DFT results

A sheet of BiSb3Se3STe2 was studied in DFT-PBEsol (remark: doubtful: it includes the strain energy of another functional's geometry), where its ΔE_mix vs. isostructural 2D BiSb3Se4Te2 and 2D BiSb3S4Te2 equals 0.895 meV/atom.
A sheet of BiSb3Se2S2Te2 was studied in DFT-r2SCAN (remark: doubtful: it includes the strain energy of another functional's geometry), where its ΔE_mix vs. isostructural 2D BiSb3Se4Te2 and 2D BiSb3S4Te2 equals 7.347 meV/atom.